Relaxed structures from a DFT study of interstitial Ta in Si3N4 (P63/m)

They can include metastable forms and reference structures, such as a clean host or a free molecule. Learned potentials proposed many of the starting structures, and made any amorphous part.

A periodic cell (N96Si72Ta, charge -1), relaxed in HSE06:
169
Lattice="0 -13.173 0 11.4082 -6.5865 0 -3.8027 6.5865 11.6245" pbc="T T T"
N 8.628 -15.334 0.703
Si 5.375 -14.71 0.696
Si 10.052 -14.336 0.696
N 5.222 -12.978 0.703
N 1.376 -11.214 0.742
N 8.966 -11.206 0.704
Si -0.205 -10.506 0.735
Si 7.389 -10.473 0.696
N 0.015 -8.797 0.705
N 7.611 -8.761 0.705
N 4.813 -8.743 0.722
Si 1.6 -8.11 0.725
Si 9.201 -8.098 0.735
Si 6.223 -7.732 0.725
N 1.429 -6.383 0.722
N 9.023 -6.374 0.742
N 5.165 -4.633 0.722
Si 3.585 -3.918 0.725
N 1.009 -2.171 0.742
N 3.782 -2.201 0.706
Si 2.413 -1.156 0.735
Si 7.798 -15.825 2.149
N 6.167 -15.262 2.114
N 10.135 -13.374 2.114
Si 5.212 -12.013 2.15
Si 9.806 -11.68 2.15
N 6.516 -10.882 2.114
N 10.392 -17.58 2.191
N 2.396 -13.383 2.191
Si 2.217 -11.656 2.192
N 3.806 -10.988 2.174
Si 4.021 -9.271 2.177
N 2.429 -8.564 2.18
N 10.029 -8.556 2.19
N 6.202 -6.787 2.18
Si 1.368 -5.433 2.177
Si 8.986 -5.425 2.193
Si 6.019 -5.054 2.177
N -0.011 -4.388 2.175
N 2.777 -4.409 2.18
N 7.613 -4.383 2.174
Si 0.205 -2.678 2.193
N 8.582 -15.31 3.615
Si 5.448 -14.694 3.589
Si 10.001 -14.281 3.589
N 5.267 -12.951 3.615
N 8.968 -11.259 3.616
N 1.381 -11.194 3.641
Si -0.207 -10.485 3.64
Si 7.367 -10.544 3.589
N -0.02 -8.768 3.627
N 4.819 -8.76 3.632
N 7.603 -8.805 3.626
Si 1.579 -8.108 3.626
Si 9.184 -8.11 3.64
Si 6.232 -7.751 3.626
N 1.412 -6.379 3.632
N 9.004 -6.38 3.641
N 5.178 -4.619 3.632
Si 3.596 -3.9 3.626
N 1.023 -2.185 3.641
N 3.824 -2.186 3.627
Si 2.431 -1.164 3.64
Ta 7.606 -13.173 4.359
Si 5.211 -12.065 5.129
Si 2.224 -11.651 5.092
N 3.822 -10.992 5.092
N 6.63 -11.036 5.103
Si 4.01 -9.274 5.078
N 2.422 -8.565 5.077
N -1.465 -6.809 5.103
N 6.207 -6.792 5.077
Si 1.372 -5.422 5.078
Si 8.979 -5.422 5.092
Si -1.645 -5.066 5.129
Si 6.027 -5.063 5.078
N -0.022 -4.4 5.092
N 2.779 -4.402 5.077
N 7.608 -4.367 5.092
Si 0.206 -2.686 5.092
Si 7.844 -2.628 5.129
N -1.375 -1.967 5.086
N 6.243 -1.914 5.103
N 2.391 -0.207 5.086
N -1.016 2.174 5.086
N 1.374 -11.195 6.538
Si -0.218 -10.488 6.541
N -0.003 -8.771 6.544
N 4.819 -8.766 6.528
N 7.598 -8.79 6.544
Si 1.586 -8.103 6.526
Si 9.192 -8.118 6.541
Si 6.225 -7.748 6.526
N 1.407 -6.377 6.528
N 9.008 -6.386 6.538
N 5.182 -4.616 6.528
Si 3.597 -3.908 6.526
N 1.026 -2.178 6.538
N 3.814 -2.198 6.544
Si 2.435 -1.153 6.541
N 8.695 -15.463 6.605
N 5.077 -12.971 6.605
N 9.044 -11.084 6.604
Si 7.413 -10.52 6.569
Si -1.409 -7.746 6.569
Si 5.404 -1.493 6.569
Si 5.159 -12.01 8.022
N 3.788 -10.962 8.013
N 6.582 -11.011 8.015
Si 4.008 -9.253 7.983
N 2.427 -8.545 7.976
N -1.419 -6.782 8.015
N 6.188 -6.798 7.976
Si 1.39 -5.431 7.983
Si 6.01 -5.075 7.983
Si -1.572 -5.049 8.022
N 0.021 -4.386 8.013
N 2.794 -4.415 7.976
N 7.6 -4.411 8.013
Si 0.218 -2.669 7.993
Si 7.822 -2.7 8.022
N -1.363 -1.954 7.996
N 6.245 -1.967 8.015
N 2.373 -0.203 7.996
Si -2.42 1.146 7.993
Si 2.202 1.523 7.993
N -1.011 2.157 7.996
N -0.006 -8.781 9.438
N 4.82 -8.758 9.433
N 7.608 -8.787 9.438
Si 1.586 -8.107 9.426
Si 6.228 -7.746 9.426
N 1.413 -6.382 9.433
N 5.175 -4.619 9.432
Si 3.594 -3.907 9.426
N 1.025 -2.174 9.447
N 3.806 -2.191 9.438
Si -2.208 -1.524 9.446
Si 2.424 -1.15 9.446
N -2.396 0.2 9.447
N 1.371 1.975 9.447
Si -0.215 2.674 9.446
Si 7.397 -10.504 9.458
Si -1.388 -7.74 9.458
N -2.42 -4.608 9.472
Si 5.398 -1.514 9.458
N 5.201 0.209 9.472
N -2.781 4.4 9.472
Si 5.181 -12.013 10.917
N 3.801 -10.972 10.905
N 6.588 -11.001 10.91
Si 4.011 -9.255 10.884
N 2.42 -8.565 10.871
N -1.413 -6.791 10.91
N 6.207 -6.795 10.871
Si 1.388 -5.432 10.885
Si -1.586 -5.066 10.917
Si 6.01 -5.072 10.885
N 0.006 -4.392 10.905
N 2.781 -4.4 10.871
N 7.602 -4.395 10.905
Si 0.215 -2.674 10.897
Si 7.814 -2.679 10.917
N -1.371 -1.974 10.895
N 6.233 -1.967 10.91
N 2.396 -0.199 10.895
Si -2.424 1.151 10.897
Si 2.208 1.524 10.897
N -1.025 2.174 10.895

A periodic cell (N96Si72Ta, charge +3, net moment 2 μB), relaxed in HSE06:
169
Lattice="0 -13.173 0 11.4082 -6.5865 0 -3.8027 6.5865 11.6245" pbc="T T T"
N 8.623 -15.338 0.733
N 5.222 -12.971 0.733
N 1.375 -11.207 0.722
N 8.972 -11.21 0.733
Si -0.207 -10.497 0.732
N 0.006 -8.781 0.718
N 4.829 -8.774 0.714
N 7.602 -8.778 0.718
Si 1.599 -8.105 0.722
Si 9.194 -8.104 0.732
Si 6.22 -7.736 0.722
N 1.395 -6.382 0.714
N 9.018 -6.379 0.722
N 5.184 -4.604 0.714
Si 3.59 -3.919 0.722
N 1.015 -2.174 0.722
N 3.801 -2.201 0.718
Si 2.421 -1.159 0.732
Si 5.384 -14.698 0.758
Si 10.037 -14.335 0.758
Si 7.396 -10.487 0.758
N 10.39 -17.58 2.179
Si 7.817 -15.849 2.196
N 6.231 -15.147 2.191
N 2.398 -13.382 2.179
N 10.002 -13.377 2.191
Si 5.182 -12.018 2.196
Si 2.211 -11.657 2.18
Si 9.818 -11.652 2.196
N 3.803 -10.981 2.172
N 6.584 -10.996 2.191
Si 4.016 -9.265 2.168
N 2.433 -8.556 2.17
N 10.029 -8.558 2.179
N 6.193 -6.788 2.17
Si 1.376 -5.432 2.168
Si 8.99 -5.43 2.18
Si 6.017 -5.063 2.168
N -0.002 -4.39 2.172
N 2.783 -4.416 2.17
N 7.608 -4.389 2.172
Si 0.208 -2.672 2.18
N 8.626 -15.344 3.642
Si 5.392 -14.697 3.643
Si 10.032 -14.328 3.643
N 5.215 -12.972 3.642
N 1.379 -11.201 3.632
N 8.975 -11.204 3.642
Si -0.207 -10.501 3.632
Si 7.393 -10.494 3.643
N 0.003 -8.784 3.639
N 4.825 -8.764 3.62
N 7.606 -8.779 3.639
Si 1.591 -8.108 3.615
Si 9.198 -8.103 3.632
Si 6.226 -7.742 3.616
N 1.406 -6.383 3.62
N 9.011 -6.378 3.632
N 5.177 -4.613 3.62
Si 3.592 -3.911 3.616
N 1.018 -2.18 3.632
N 3.8 -2.197 3.639
Si 2.418 -1.157 3.632
Si 5.188 -12.023 5.089
Si 2.214 -11.656 5.08
N 3.807 -10.982 5.093
N 6.579 -10.986 5.097
Si 4.013 -9.273 5.054
N 2.437 -8.55 5.078
N -1.395 -6.791 5.097
N 6.186 -6.788 5.078
Si 1.371 -5.425 5.053
Si 8.987 -5.428 5.08
Si -1.598 -5.068 5.089
Si 6.025 -5.062 5.054
N -0.006 -4.392 5.093
N 2.786 -4.422 5.078
N 7.607 -4.385 5.093
Si 0.207 -2.676 5.08
Si 7.819 -2.668 5.089
N -1.375 -1.966 5.089
N 6.224 -1.983 5.097
N 2.39 -0.208 5.089
N -1.015 2.174 5.089
N 8.631 -15.338 6.546
N 5.218 -12.979 6.546
N 1.393 -11.179 6.54
N 8.968 -11.202 6.546
Si -0.205 -10.505 6.532
Si 7.388 -10.491 6.542
N 4.813 -8.756 6.526
Si 1.584 -8.102 6.501
Si 9.2 -8.098 6.532
Si 6.225 -7.751 6.501
Si -1.371 -7.739 6.542
N 1.418 -6.377 6.525
N 8.985 -6.378 6.54
N 5.176 -4.627 6.526
Si 3.6 -3.908 6.501
N 1.031 -2.203 6.54
Si 5.392 -1.53 6.542
Si 2.413 -1.157 6.533
N 0.016 -8.786 6.564
N 7.601 -8.767 6.564
N 3.792 -2.208 6.564
Si 5.196 -12.037 7.991
N 3.801 -11.002 8
N 6.56 -10.964 7.999
Si 4.051 -9.336 7.956
N 2.525 -8.416 8.008
N -1.366 -6.785 7.999
N 6.026 -6.779 8.008
Si 1.298 -5.427 7.956
Si -1.614 -5.068 7.991
Si 6.06 -4.997 7.956
N 2.858 -4.565 8.008
N -0.02 -4.377 8.001
N 7.628 -4.381 8.001
Si 0.206 -2.654 7.987
Si 7.827 -2.655 7.991
N -1.369 -1.954 7.988
N 6.215 -2.011 7.999
N 2.377 -0.209 7.988
Si -2.401 1.149 7.987
Si 2.196 1.505 7.987
N -1.007 2.162 7.988
Ta 3.803 -6.587 8.719
Si 7.4 -10.519 9.449
N -0.022 -8.793 9.435
N 7.626 -8.796 9.435
N 4.748 -8.608 9.428
Si -1.401 -7.736 9.449
N 1.579 -6.394 9.428
N 5.081 -4.758 9.428
N -2.434 -4.633 9.448
N 1.046 -2.209 9.437
N 3.805 -2.171 9.435
Si -2.188 -1.519 9.444
Si 5.41 -1.505 9.449
Si 2.41 -1.136 9.445
N -2.436 0.199 9.437
N 5.229 0.208 9.448
N 1.391 2.011 9.437
Si -0.221 2.654 9.444
N -2.795 4.424 9.448
Si 1.546 -8.176 9.48
Si 6.308 -7.747 9.48
Si 3.555 -3.838 9.48
Si 5.193 -12.017 10.903
N 3.814 -10.965 10.872
N 6.575 -10.97 10.896
Si 4.006 -9.266 10.935
N 2.43 -8.546 10.91
N -1.379 -6.795 10.896
N 6.188 -6.796 10.91
Si 1.381 -5.423 10.934
Si -1.594 -5.075 10.903
Si 6.022 -5.071 10.935
N 0.005 -4.406 10.872
N 2.793 -4.418 10.91
N 7.59 -4.387 10.872
Si 0.218 -2.682 10.894
Si 7.811 -2.668 10.903
N -1.362 -1.971 10.89
N 6.213 -1.995 10.896
N 2.388 -0.194 10.89
Si -2.431 1.152 10.894
Si 2.214 1.53 10.894
N -1.025 2.165 10.89

A periodic cell (N96Si72Ta, charge +1, net moment 2 μB), relaxed in HSE06:
169
Lattice="0 -13.173 0 11.4082 -6.5865 0 -3.8027 6.5865 11.6245" pbc="T T T"
N 8.625 -15.336 0.734
N 5.225 -12.972 0.743
N 1.375 -11.212 0.725
N 8.971 -11.206 0.738
Si -0.206 -10.501 0.731
Si 7.393 -10.484 0.75
N 0.011 -8.79 0.737
N 4.821 -8.762 0.716
N 7.605 -8.772 0.729
Si 1.599 -8.107 0.721
Si 9.197 -8.103 0.73
Si 6.22 -7.736 0.719
N 1.416 -6.382 0.717
N 9.023 -6.378 0.724
N 5.176 -4.615 0.717
Si 3.588 -3.915 0.721
N 1.013 -2.17 0.725
N 3.793 -2.198 0.731
Si 2.417 -1.154 0.73
Si 5.382 -14.702 0.753
Si 10.048 -14.334 0.755
N 10.39 -17.583 2.181
Si 7.817 -15.846 2.19
N 6.229 -15.149 2.194
N 2.396 -13.38 2.181
N 10.004 -13.378 2.197
Si 5.186 -12.019 2.195
Si 2.213 -11.655 2.179
Si 9.815 -11.654 2.192
N 3.804 -10.98 2.175
N 6.583 -10.992 2.193
Si 4.015 -9.264 2.169
N 2.432 -8.558 2.172
N 10.031 -8.557 2.18
N 6.194 -6.788 2.169
Si 1.379 -5.433 2.166
Si 8.988 -5.43 2.179
Si 6.014 -5.063 2.167
N -0.002 -4.391 2.171
N 2.782 -4.412 2.172
N 7.607 -4.389 2.172
Si 0.208 -2.675 2.179
N 8.627 -15.348 3.639
Si 5.394 -14.697 3.644
Si 10.029 -14.327 3.645
N 5.214 -12.971 3.642
N 1.377 -11.202 3.631
N 8.976 -11.201 3.64
Si -0.208 -10.498 3.632
Si 7.393 -10.495 3.643
N 0.002 -8.782 3.641
N 4.825 -8.768 3.619
N 7.604 -8.779 3.637
Si 1.593 -8.106 3.619
Si 9.196 -8.105 3.632
Si 6.223 -7.741 3.616
N 1.405 -6.382 3.614
N 9.013 -6.38 3.63
N 5.179 -4.611 3.617
Si 3.591 -3.914 3.622
N 1.018 -2.177 3.631
N 3.802 -2.198 3.64
Si 2.421 -1.157 3.632
Si 5.188 -12.023 5.092
Si 2.212 -11.657 5.081
N 3.804 -10.988 5.082
N 6.588 -10.998 5.095
Si 4.016 -9.276 5.062
N 2.437 -8.554 5.073
N -1.415 -6.791 5.095
N 6.183 -6.787 5.069
Si 1.361 -5.426 5.057
Si 8.991 -5.432 5.081
Si -1.598 -5.066 5.091
Si 6.027 -5.058 5.058
N -0.011 -4.383 5.074
N 2.784 -4.424 5.077
N 7.615 -4.389 5.081
Si 0.207 -2.672 5.08
Si 7.82 -2.672 5.09
N -1.374 -1.961 5.087
N 6.232 -1.972 5.095
N 2.386 -0.209 5.088
N -1.012 2.17 5.087
N 8.63 -15.345 6.545
N 5.216 -12.976 6.546
N 1.385 -11.192 6.539
N 8.98 -11.197 6.548
Si -0.207 -10.502 6.535
Si 7.393 -10.492 6.544
N 0.007 -8.788 6.547
N 4.84 -8.803 6.515
N 7.604 -8.771 6.546
Si 1.585 -8.095 6.505
Si 9.199 -8.105 6.538
Si -1.373 -7.739 6.544
Si 6.217 -7.749 6.505
N 1.336 -6.387 6.49
N 9.002 -6.38 6.54
N 5.207 -4.565 6.505
Si 3.606 -3.913 6.51
N 1.022 -2.194 6.54
N 3.793 -2.2 6.549
Si 5.392 -1.529 6.543
Si 2.414 -1.159 6.536
Si 5.191 -12.025 7.992
N 3.799 -10.993 7.99
N 6.575 -10.979 7.998
Si 4.03 -9.3 7.961
N 2.478 -8.458 7.991
N -1.395 -6.79 8
N 6.088 -6.783 7.973
Si 1.386 -5.474 7.957
Si -1.585 -5.064 7.994
Si 6.029 -5.024 7.952
N 2.856 -4.501 7.997
N 0.02 -4.407 7.996
N 7.615 -4.387 7.995
Si 0.209 -2.685 7.99
Si 7.822 -2.666 7.993
N -1.376 -1.978 7.991
N 6.224 -1.989 7.999
N 2.384 -0.211 7.989
Si -2.411 1.154 7.989
Si 2.204 1.507 7.987
N -1.013 2.171 7.988
Ta 3.803 -6.587 8.718
Si 7.397 -10.489 9.446
N -0.009 -8.786 9.441
N 7.586 -8.766 9.44
N 4.75 -8.673 9.439
Si -1.391 -7.74 9.447
N 5.128 -4.716 9.445
N -2.427 -4.609 9.444
N 1.031 -2.194 9.438
N 3.807 -2.181 9.446
Si -2.217 -1.523 9.442
Si 5.402 -1.508 9.449
Si 2.415 -1.148 9.444
N -2.407 0.204 9.436
N 5.222 0.21 9.447
N 1.382 1.989 9.436
Si -0.216 2.666 9.443
N -2.789 4.416 9.447
Si 1.577 -8.149 9.484
Si 6.22 -7.699 9.479
N 1.518 -6.39 9.462
Si 3.576 -3.874 9.475
Si 5.192 -12.014 10.9
N 3.812 -10.973 10.887
N 6.584 -10.98 10.896
Si 4 -9.261 10.926
N 2.398 -8.608 10.931
N -1.396 -6.793 10.896
N 6.27 -6.786 10.946
Si 1.388 -5.425 10.931
Si -1.594 -5.069 10.898
Si 6.021 -5.079 10.93
N 0.002 -4.402 10.89
N 2.766 -4.37 10.921
N 7.599 -4.385 10.889
Si 0.213 -2.682 10.892
Si 7.813 -2.671 10.901
N -1.374 -1.976 10.888
N 6.221 -1.982 10.897
N 2.39 -0.198 10.89
Si -2.43 1.152 10.892
Si 2.214 1.529 10.893
N -1.024 2.172 10.891

A periodic cell (N96Si72Ta, net moment 1 μB), relaxed in HSE06:
169
Lattice="0 -13.173 0 11.4082 -6.5865 0 -3.8027 6.5865 11.6245" pbc="T T T"
N 8.671 -15.416 0.671
Si 5.384 -14.683 0.687
Si 10.024 -14.342 0.687
N 5.13 -12.974 0.671
N 1.376 -11.201 0.738
N 9.016 -11.129 0.671
Si -0.212 -10.495 0.735
Si 7.409 -10.495 0.687
N 0.007 -8.778 0.724
N 4.824 -8.771 0.727
N 7.598 -8.778 0.723
Si 1.596 -8.104 0.726
Si 9.195 -8.109 0.734
Si 6.22 -7.74 0.726
N 1.401 -6.379 0.727
N 9.012 -6.381 0.738
N 5.184 -4.61 0.727
Si 3.593 -3.917 0.726
N 1.02 -2.178 0.738
N 3.803 -2.204 0.724
Si 2.426 -1.156 0.735
Si 7.841 -15.813 2.143
Si 5.201 -12.057 2.143
Si 9.775 -11.65 2.143
N 10.386 -17.575 2.189
N 6.256 -15.061 2.155
N 2.404 -13.38 2.189
N 9.916 -13.398 2.155
Si 2.221 -11.653 2.184
N 6.645 -11.061 2.155
N 3.822 -10.992 2.177
Si 4.012 -9.272 2.176
N 2.426 -8.563 2.179
N 10.027 -8.565 2.189
N 6.203 -6.79 2.179
Si 1.373 -5.425 2.176
Si 8.981 -5.423 2.184
Si 6.025 -5.063 2.176
N -0.022 -4.4 2.178
N 2.78 -4.407 2.179
N 7.609 -4.368 2.177
Si 0.206 -2.684 2.184
Ta 7.606 -13.173 2.906
N 1.377 -11.197 3.633
Si -0.208 -10.488 3.635
N -0.019 -8.768 3.634
N 4.826 -8.772 3.623
N 7.602 -8.806 3.634
Si 1.582 -8.107 3.628
Si 9.187 -8.11 3.635
Si 6.23 -7.75 3.628
N 1.399 -6.38 3.623
N 9.008 -6.383 3.633
N 5.184 -4.608 3.623
Si 3.597 -3.903 3.628
N 1.023 -2.18 3.633
N 3.825 -2.187 3.634
Si 2.43 -1.162 3.635
N 8.566 -15.286 3.657
Si 5.437 -14.697 3.669
Si 10.01 -14.29 3.669
N 5.296 -12.949 3.656
N 8.955 -11.286 3.656
Si 7.371 -10.533 3.669
Si 5.187 -12.004 5.124
Si 2.208 -11.656 5.086
N 3.796 -10.982 5.088
N 6.54 -10.93 5.14
Si 4.015 -9.265 5.077
N 2.427 -8.559 5.074
N -1.327 -6.786 5.141
N 6.199 -6.792 5.074
Si 1.378 -5.431 5.076
Si 8.991 -5.434 5.086
Si -1.581 -5.077 5.124
Si 6.017 -5.064 5.077
N 0 -4.383 5.087
N 2.783 -4.409 5.074
N 7.613 -4.395 5.088
Si 0.21 -2.67 5.086
Si 7.802 -2.679 5.124
N -1.381 -1.977 5.084
N 6.195 -2.045 5.14
N 2.403 -0.208 5.084
N -1.021 2.184 5.084
N 1.371 -11.214 6.538
Si -0.209 -10.503 6.542
N 4.816 -8.752 6.527
Si 1.596 -8.107 6.528
Si 9.201 -8.103 6.542
Si 6.223 -7.738 6.528
N 1.421 -6.381 6.527
N 9.027 -6.379 6.538
N 5.172 -4.626 6.527
Si 3.59 -3.916 6.529
N 1.011 -2.167 6.538
Si 2.418 -1.154 6.542
N 8.627 -15.34 6.56
N 5.218 -12.974 6.56
N 8.972 -11.205 6.56
Si 7.392 -10.48 6.568
N 0.01 -8.792 6.552
N 7.609 -8.769 6.551
Si -1.363 -7.748 6.568
N 3.79 -2.199 6.551
Si 5.38 -1.532 6.568
Si 5.185 -12.019 8.008
N 3.804 -10.978 7.986
N 6.584 -10.993 8.014
Si 4.014 -9.262 7.976
N 2.429 -8.559 7.979
N -1.403 -6.792 8.014
N 6.199 -6.79 7.979
Si 1.38 -5.432 7.975
Si -1.593 -5.068 8.009
Si 6.014 -5.066 7.976
N -0.001 -4.391 7.986
N 2.781 -4.411 7.979
N 7.606 -4.39 7.986
Si 0.21 -2.676 7.991
Si 7.816 -2.673 8.009
N -1.374 -1.971 7.994
N 6.228 -1.975 8.014
N 2.394 -0.205 7.994
Si -2.422 1.156 7.991
Si 2.212 1.519 7.991
N -1.019 2.176 7.994
N 4.824 -8.767 9.422
Si 1.593 -8.105 9.427
Si 6.223 -7.741 9.427
N 1.403 -6.381 9.422
N 5.18 -4.612 9.422
Si 3.593 -3.914 9.427
N 1.02 -2.176 9.442
N 3.803 -2.197 9.45
Si -2.212 -1.52 9.445
Si 2.422 -1.156 9.445
N -2.394 0.205 9.442
N 1.375 1.971 9.442
Si -0.21 2.675 9.445
Si 7.394 -10.498 9.46
N 0.001 -8.782 9.45
N 7.605 -8.782 9.45
Si -1.38 -7.741 9.46
N -2.429 -4.614 9.457
Si 5.394 -1.521 9.46
N 5.21 0.203 9.457
N -2.781 4.411 9.457
Si 5.186 -12.022 10.907
N 3.799 -10.991 10.884
N 6.592 -11.007 10.909
Si 4.017 -9.28 10.868
N 2.437 -8.555 10.875
N -1.42 -6.792 10.909
N 6.19 -6.785 10.876
Si 1.363 -5.425 10.868
Si -1.596 -5.067 10.907
Si 6.028 -5.054 10.868
N -0.01 -4.381 10.884
N 2.781 -4.42 10.875
N 7.619 -4.388 10.885
Si 0.21 -2.67 10.894
Si 7.819 -2.671 10.907
N -1.371 -1.959 10.898
N 6.236 -1.961 10.909
N 2.382 -0.208 10.898
Si -2.417 1.153 10.894
Si 2.208 1.517 10.894
N -1.011 2.166 10.898

A periodic cell (N96Si72Ta, charge -1), relaxed in HSE06:
169
Lattice="0 -13.173 0 11.4082 -6.5865 0 -3.8027 6.5865 11.6245" pbc="T T T"
Ta 3.803 -6.587 -0.001
N 8.629 -15.358 0.727
Si 5.382 -14.697 0.728
Si 10.036 -14.337 0.728
N 5.202 -12.967 0.727
N 1.375 -11.206 0.716
N 8.986 -11.194 0.727
Si -0.206 -10.486 0.723
Si 7.398 -10.486 0.728
N 0.022 -8.772 0.732
N 7.586 -8.769 0.732
N 4.779 -8.723 0.744
Si 9.184 -8.109 0.723
N 1.463 -6.364 0.743
N 9.018 -6.38 0.716
N 5.165 -4.672 0.743
N 1.016 -2.174 0.716
N 3.801 -2.22 0.732
Si 2.43 -1.165 0.723
Si 1.646 -8.107 0.768
Si 6.198 -7.695 0.769
Si 3.565 -3.959 0.768
N 10.382 -17.579 2.169
Si 7.812 -15.85 2.178
N 6.227 -15.142 2.179
N 2.401 -13.375 2.169
N 10 -13.382 2.179
Si 5.184 -12.013 2.178
Si 9.821 -11.656 2.178
Si 2.217 -11.643 2.171
N 3.811 -10.971 2.185
N 6.59 -10.995 2.179
Si 3.996 -9.241 2.209
N 2.365 -8.676 2.243
N 10.033 -8.565 2.169
N 6.332 -6.788 2.243
Si 1.408 -5.426 2.208
Si 8.975 -5.432 2.17
Si 6.005 -5.093 2.208
N 0.002 -4.401 2.184
N 7.595 -4.387 2.184
N 2.712 -4.296 2.243
Si 0.217 -2.685 2.17
N 8.614 -15.342 3.632
Si 5.399 -14.686 3.635
Si 10.019 -14.327 3.635
N 5.223 -12.962 3.632
N 1.363 -11.22 3.623
N 8.98 -11.216 3.632
Si -0.216 -10.503 3.623
Si 7.399 -10.506 3.635
Si 9.204 -8.109 3.623
N 9.036 -6.382 3.623
N 1.01 -2.157 3.623
Si 2.421 -1.148 3.623
N -0.019 -8.786 3.653
N 4.827 -8.751 3.654
N 7.619 -8.797 3.653
Si 1.574 -8.123 3.66
Si 6.248 -7.749 3.661
N 1.416 -6.391 3.653
N 5.165 -4.618 3.653
Si 3.586 -3.888 3.66
N 3.809 -2.177 3.653
Si 5.183 -12.015 5.084
Si 2.21 -11.653 5.07
N 3.802 -10.976 5.079
N 6.588 -10.999 5.089
Si 4.013 -9.258 5.097
N 2.424 -8.563 5.108
N -1.411 -6.792 5.089
N 6.205 -6.792 5.108
Si 1.384 -5.433 5.097
Si 8.986 -5.434 5.069
Si -1.589 -5.067 5.084
Si 6.011 -5.068 5.097
N 0.002 -4.391 5.078
N 2.78 -4.404 5.108
N 7.604 -4.392 5.078
Si 0.212 -2.674 5.07
Si 7.814 -2.677 5.084
N -1.373 -1.974 5.076
N 6.232 -1.968 5.089
N 2.397 -0.203 5.076
N -1.023 2.176 5.076
N 8.623 -15.347 6.534
N 5.214 -12.968 6.535
N 1.378 -11.197 6.515
N 8.979 -11.205 6.535
Si -0.211 -10.502 6.526
Si 7.397 -10.496 6.539
N 0.001 -8.784 6.544
N 4.826 -8.763 6.547
N 7.607 -8.781 6.545
Si 9.2 -8.105 6.526
Si -1.38 -7.744 6.539
N 1.405 -6.384 6.547
N 9.006 -6.381 6.515
N 5.176 -4.613 6.547
N 1.023 -2.182 6.515
N 3.801 -2.195 6.545
Si 5.391 -1.519 6.539
Si 2.419 -1.153 6.526
Si 1.593 -8.107 6.553
Si 6.225 -7.74 6.554
Si 3.59 -3.913 6.553
Si 5.192 -12.019 7.988
N 3.822 -10.974 7.97
N 6.597 -11.004 7.992
Si 4.019 -9.257 8
N 2.44 -8.54 8
N -1.421 -6.798 7.991
N 6.175 -6.791 8
Si 1.382 -5.439 8
Si -1.596 -5.074 7.988
Si 6.007 -5.064 8
N -0.006 -4.41 7.97
N 2.793 -4.43 8
N 7.592 -4.376 7.97
Si 0.216 -2.698 7.963
Si 7.812 -2.667 7.988
N -1.362 -1.969 7.97
N 6.231 -1.957 7.992
N 2.387 -0.195 7.97
Si -2.445 1.162 7.962
Si 2.229 1.537 7.963
N -1.025 2.165 7.97
Si 7.399 -10.496 9.446
N -0.008 -8.788 9.438
N 7.616 -8.786 9.439
Si -1.381 -7.746 9.446
N -2.424 -4.618 9.444
N 1.09 -2.29 9.38
N 3.801 -2.185 9.439
Si -2.202 -1.493 9.415
Si 5.39 -1.517 9.446
Si 2.395 -1.16 9.415
N -2.529 0.201 9.38
N 5.211 0.209 9.444
N 1.438 2.089 9.38
Si -0.193 2.654 9.414
N -2.787 4.408 9.444
N 4.829 -8.767 9.454
Si 1.586 -8.117 9.453
Si 6.236 -7.741 9.453
N 1.401 -6.385 9.454
N 5.178 -4.608 9.454
Si 3.586 -3.902 9.453
Si 5.175 -12.009 10.895
N 3.781 -10.988 10.892
N 6.582 -10.989 10.896
Si 4.009 -9.274 10.901
N 2.428 -8.554 10.907
N -1.399 -6.793 10.896
N 6.193 -6.793 10.907
Si 1.373 -5.422 10.9
Si -1.579 -5.063 10.895
Si 6.027 -5.064 10.9
N 0.002 -4.367 10.891
N 2.787 -4.413 10.907
N 7.625 -4.405 10.891
Si 7.813 -2.687 10.895
Si 0.238 -2.628 10.855
N 6.225 -1.979 10.896
N -1.363 -1.914 10.88
N 2.34 -0.223 10.88
Si -2.395 1.108 10.854
Si 2.157 1.52 10.855
N -0.976 2.137 10.879
